Q: What does transition-state theory on rev-vdW-DF2//r2SCAN+rVV10 (no better than guessing on published processes) give for the initial uptake of Mo(CO)6 with no inhibitor on bare Mo(110) versus amorphous HfO2 with 6.7 F per nm² (precursor at 10 Pa) (remark: this method missed its lab check on sticking probabilities; first steps on ideal surfaces, not a film's selectivity; one patch of a glass that a learned potential made; the slab has a lower form; this approach missed its lab check on selectivity; uptake on Mo(110) may be too high)?
A: The lg of the Mo(110)/fluorinated HfO2 uptake rate ratio at 150 °C is 14.6, the lg of the Mo(110)/fluorinated HfO2 uptake rate ratio at 250 °C is 12.7 and the lg of the Mo(110)/fluorinated HfO2 uptake rate ratio at 350 °C is 11.4.